formula & symmetry & case & functional & density of states within about 0.2 eV of the Fermi level [states/eV per atom] \\
\hline
(100) tetragonal HfZrTa$_2$Si$_2$ surface & I4mm & 3.8 Å film & BEEF-vdW & 1.375 \\